Computed values

Within SCAN+rVV10, triclinic Al2O11Si3Sn in P1 is found to have a formation energy of -2.86 eV/atom.